{"formula": "thermal ALD of NiAl on Al-terminated NiAl(100) from Ni(tmeda)Cl2, then Al(CH3)3, then H2", "case": "doses: 10 Pa for 2 s then 100 Pa for 10 s then 100 Pa for 10 s, with 5 s purges, tmeda: tetramethylethylenediamine", "xc": "a mean-field microkinetic model on optB88-vdW//rev-vdW-DF2 (worse than guessing on published processes)", "remark": "this model missed its lab check; growth from the precursor alone may be false; the precursor already loosens a ligand as it lands; the model has no sink for the precursor's carbon, so any that stays limits growth; saturation is unsure, as dense layers rebuild the surface; no growth of NiAl, with solid C favoured; that may be false, as this functional puts deposition too far uphill", "net Al growth per cycle (100 °C) [atoms/nm²]": 0.00, "net Ni growth per cycle (100 °C) [atoms/nm²]": 0.050}
{"formula": "thermal ALD of CuAl2 on Al-terminated θ-CuAl2(001) from Cu(hfac)(cod), then Al(CH3)3, then H2", "case": "doses: 10 Pa for 2 s then 100 Pa for 10 s then 100 Pa for 10 s, with 5 s purges, cod: 1,5-cyclooctadiene, hfac: hexafluoroacetylacetonate", "xc": "a mean-field microkinetic model on rev-vdW-DF2 (worse than guessing on published processes)", "remark": "this model missed its lab check; the precursor already loosens a ligand as it lands; the model has no sink for the precursor's carbon, so any that stays limits growth; saturation is unsure, as dense layers rebuild the surface; the cycles deposit an excess of the co-reactant's metal, with solid Al2O3 favoured; the co-reactant alone keeps depositing its own metal", "net Al growth per cycle (400 °C) [atoms/nm²]": 3.6, "net Cu growth per cycle (400 °C) [atoms/nm²]": 0.012}